With r²SCAN+rVV10, we obtain for Fe(110) on CaWO4(112) (scheelite structure) (remark: this method failed a lab check: a work of adhesion's change between two substrates) an interfacial work of separation of 1.16 J m⁻², a work of adhesion W_ad (at most 2γ_metal) of 1.16 J m⁻² and a contact angle of 126 deg.